DFT results

r2SCAN meta-GGA gives AuMg$_{3}$Pd$_{4}$ (No. 47) an unscreened free-carrier plasma energy ħω_p of 5.42 eV, a smallest principal Drude plasma energy ħω_p of 4.69 eV, a localized surface plasmon resonance quality factor −ε$_{1}$/ε$_{2}$ at 633 nm of 0.53, an α$_{s}$ (opaque sample) of 33 %, a luminous transmittance of a 10 nm thick film of 29 % and a spectral width of the hyperbolic regime of 0.00 eV. r2SCAN meta-GGA gives BaCuS2 (P4/nmm) an unscreened free-carrier plasma energy ħω_p of 3.36 eV, a smallest principal Drude plasma energy ħω_p of 1.37 eV, an energy of the lowest plasmon mode of 12.69 eV, an α$_{s}$ (opaque sample) of 70 %, a luminous transmittance of a 10 nm thick film of 87 % and a spectral width of the hyperbolic regime of 0.14 eV. r2SCAN meta-GGA gives Fe$_{2}$IrSi (No. 216) an unscreened free-carrier plasma energy ħω_p of 5.06 eV, an energy of the lowest plasmon mode of 9.77 eV, an α$_{s}$ (opaque sample) of 44 %, a luminous transmittance of a 10 nm thick film of 18 % and an average interband ε₂ between 800 and 2500 nm of 18. r2SCAN meta-GGA predicts that InLa$_{2}$Ni$_{4}$Sb$_{3}$ (No. 115) has an unscreened free-carrier plasma energy ħω_p of 3.98 eV, a smallest principal Drude plasma energy ħω_p of 3.31 eV, an energy of the lowest plasmon mode of 14.51 eV, an α$_{s}$ (opaque sample) of 49 %, a luminous transmittance of a 10 nm thick film of 33 % and a spectral width of the hyperbolic regime of 0.00 eV. r2SCAN meta-GGA predicts that IrVZr (No. 38) has an unscreened free-carrier plasma energy ħω_p of 1.99 eV, a smallest principal Drude plasma energy ħω_p of 1.92 eV, an energy of the lowest plasmon mode of 16.70 eV, an α$_{s}$ (opaque sample) of 38 %, a luminous transmittance of a 10 nm thick film of 17 % and a spectral width of the hyperbolic regime of 0.00 eV. r2SCAN meta-GGA predicts that Fe$_{2}$VZn (No. 225) has an unscreened free-carrier plasma energy ħω_p of 4.02 eV, an energy of the lowest plasmon mode of 15.75 eV, an α$_{s}$ (opaque sample) of 43 %, a luminous transmittance of a 10 nm thick film of 17 % and an average interband ε₂ between 800 and 2500 nm of 33. r2SCAN meta-GGA gives antifluorite diiridium phosphide an unscreened free-carrier plasma energy ħω_p of 7.94 eV, an energy of the lowest plasmon mode of 10.63 eV, an α$_{s}$ (opaque sample) of 35 %, a luminous transmittance of a 10 nm thick film of 45 % and an average interband ε₂ between 800 and 2500 nm of 11. r2SCAN meta-GGA gives Cu$_{5}$Zn$_{7}$ (No. 12) an unscreened free-carrier plasma energy ħω_p of 8.11 eV, a smallest principal Drude plasma energy ħω_p of 7.93 eV, an energy of the lowest plasmon mode of 12.47 eV, a localized surface plasmon resonance quality factor −ε$_{1}$/ε$_{2}$ at 633 nm of 1.5, an α$_{s}$ (opaque sample) of 20 % and a luminous transmittance of a 10 nm thick film of 33 %. r2SCAN meta-GGA predicts that Al$_{2}$YZn$_{10}$ (No. 69) has an unscreened free-carrier plasma energy ħω_p of 5.13 eV, a smallest principal Drude plasma energy ħω_p of 4.69 eV, an energy of the lowest plasmon mode of 13.15 eV, a localized surface plasmon resonance quality factor −ε$_{1}$/ε$_{2}$ at 633 nm of 0.20, an α$_{s}$ (opaque sample) of 30 % and a luminous transmittance of a 10 nm thick film of 8 %. r2SCAN meta-GGA predicts that AlFe$_{3}$Ti$_{2}$ (No. 194) has an unscreened free-carrier plasma energy ħω_p of 3.06 eV, a smallest principal Drude plasma energy ħω_p of 2.59 eV, an energy of the lowest plasmon mode of 18.13 eV, a localized surface plasmon resonance quality factor −ε$_{1}$/ε$_{2}$ at 633 nm of 0.06, an α$_{s}$ (opaque sample) of 39 % and a luminous transmittance of a 10 nm thick film of 19 %. r2SCAN meta-GGA gives FeNi (No. 51) an unscreened free-carrier plasma energy ħω_p of 6.78 eV, a smallest principal Drude plasma energy ħω_p of 6.34 eV, an energy of the lowest plasmon mode of 14.58 eV, an α$_{s}$ (opaque sample) of 36 %, a luminous transmittance of a 10 nm thick film of 15 % and a spectral width of the hyperbolic regime of 0.00 eV. r2SCAN meta-GGA gives B$_{2}$Lu$_{3}$Ni$_{7}$ (No. 194) an unscreened free-carrier plasma energy ħω_p of 2.96 eV, a smallest principal Drude plasma energy ħω_p of 2.47 eV, an energy of the lowest plasmon mode of 10.93 eV, a localized surface plasmon resonance quality factor −ε$_{1}$/ε$_{2}$ at 633 nm of 0.23, an α$_{s}$ (opaque sample) of 39 % and a luminous transmittance of a 10 nm thick film of 24 %. r2SCAN meta-GGA gives TiVZr$_{2}$ (No. 225) an unscreened free-carrier plasma energy ħω_p of 4.05 eV, an energy of the lowest plasmon mode of 9.55 eV, an α$_{s}$ (opaque sample) of 47 %, a luminous transmittance of a 10 nm thick film of 30 % and an average interband ε₂ between 800 and 2500 nm of 24. r2SCAN meta-GGA predicts that HfMoP (No. 189) has an unscreened free-carrier plasma energy ħω_p of 2.58 eV, a smallest principal Drude plasma energy ħω_p of 2.13 eV, an energy of the lowest plasmon mode of 21.85 eV, an α$_{s}$ (opaque sample) of 50 %, a luminous transmittance of a 10 nm thick film of 16 % and a spectral width of the hyperbolic regime of 0.00 eV. r2SCAN+U+rVV10 gives AgBr$_{4}$Cl$_{2}$CuRb$_{2}$ (No. 139) an unscreened free-carrier plasma energy ħω_p of 1.81 eV, a smallest principal Drude plasma energy ħω_p of 1.19 eV, an energy of the lowest plasmon mode of 1.92 eV, a width of the transparent window on the high-energy side of the plasmon of 0.00 eV, an α$_{s}$ (opaque sample) of 64 % and a luminous transmittance of a 10 nm thick film of 82 %. r2SCAN meta-GGA gives Cu$_{4}$Ga$_{3}$La$_{2}$Si (No. 115) an unscreened free-carrier plasma energy ħω_p of 4.44 eV, a smallest principal Drude plasma energy ħω_p of 3.30 eV, an energy of the lowest plasmon mode of 13.53 eV, a localized surface plasmon resonance quality factor −ε$_{1}$/ε$_{2}$ at 633 nm of 0.32, an α$_{s}$ (opaque sample) of 39 % and a luminous transmittance of a 10 nm thick film of 29 %. r2SCAN meta-GGA gives Ir$_{2}$La$_{6}$PtRh (No. 146) an unscreened free-carrier plasma energy ħω_p of 2.37 eV, an energy of the lowest plasmon mode of 10.67 eV, an α$_{s}$ (opaque sample) of 48 %, a luminous transmittance of a 10 nm thick film of 31 %, a spectral width of the hyperbolic regime of 0.00 eV and an average interband ε₂ between 800 and 2500 nm of 32. r2SCAN meta-GGA predicts that Al$_{2}$InMg$_{9}$ (No. 123) has an unscreened free-carrier plasma energy ħω_p of 7.56 eV, a smallest principal Drude plasma energy ħω_p of 7.25 eV, an energy of the lowest plasmon mode of 11.86 eV, a localized surface plasmon resonance quality factor −ε$_{1}$/ε$_{2}$ at 633 nm of 1.5, an α$_{s}$ (opaque sample) of 15 % and a luminous transmittance of a 10 nm thick film of 17 %. r2SCAN meta-GGA predicts that MgNiY (No. 12) has an unscreened free-carrier plasma energy ħω_p of 3.85 eV, a smallest principal Drude plasma energy ħω_p of 3.17 eV, an energy of the lowest plasmon mode of 12.20 eV, a localized surface plasmon resonance quality factor −ε$_{1}$/ε$_{2}$ at 633 nm of 0.49, an α$_{s}$ (opaque sample) of 37 % and a luminous transmittance of a 10 nm thick film of 30 %. r2SCAN meta-GGA gives AuMg$_{3}$Rh (No. 63) an unscreened free-carrier plasma energy ħω_p of 5.76 eV, a smallest principal Drude plasma energy ħω_p of 4.48 eV, an energy of the lowest plasmon mode of 10.97 eV, a localized surface plasmon resonance quality factor −ε$_{1}$/ε$_{2}$ at 633 nm of 0.47, an α$_{s}$ (opaque sample) of 32 % and a luminous transmittance of a 10 nm thick film of 32 %. r2SCAN+rVV10 gives As$_{4}$La$_{5}$Se (No. 12) an unscreened free-carrier plasma energy ħω_p of 3.06 eV, a smallest principal Drude plasma energy ħω_p of 3.00 eV, an energy of the lowest plasmon mode of 0.94 eV, an interband threshold energy E$_{ib}$ of 1.41 eV, a width of the transparent window on the high-energy side of the plasmon of 0.47 eV and an α$_{s}$ (opaque sample) of 67 %. r2SCAN meta-GGA predicts that CTi$_{3}$Zn (No. 63) has an unscreened free-carrier plasma energy ħω_p of 3.06 eV, a smallest principal Drude plasma energy ħω_p of 1.87 eV, an energy of the lowest plasmon mode of 17.20 eV, an α$_{s}$ (opaque sample) of 48 %, a luminous transmittance of a 10 nm thick film of 31 % and a spectral width of the hyperbolic regime of 0.00 eV. r2SCAN meta-GGA gives B$_{4}$HfV (No. 71) an unscreened free-carrier plasma energy ħω_p of 5.06 eV, a smallest principal Drude plasma energy ħω_p of 4.62 eV, an energy of the lowest plasmon mode of 22.13 eV, an α$_{s}$ (opaque sample) of 45 %, a luminous transmittance of a 10 nm thick film of 28 % and a spectral width of the hyperbolic regime of 0.00 eV. r2SCAN meta-GGA predicts that IrNiTa$_{2}$ (No. 123) has an unscreened free-carrier plasma energy ħω_p of 6.35 eV, an energy of the lowest plasmon mode of 15.27 eV, an α$_{s}$ (opaque sample) of 36 %, a luminous transmittance of a 10 nm thick film of 14 %, a spectral width of the hyperbolic regime of 0.00 eV and an average interband ε₂ between 800 and 2500 nm of 34.